First-principles data

amorphous InGaZnO4 (cooled at 270 K/ps), Ga atom (neighbours O at 1.78, 1.84, 1.87 and 1.89 Å; nearest metal In at 2.81 Å), defect-free, quenched sample 1 by LAK ΔSCF on r²SCAN geometries (remark: not checked against measurements; a learned potential made the glass) -> Ga 2p core-level binding energy shift relative to the Ga average in the defect-free film 0.16 eV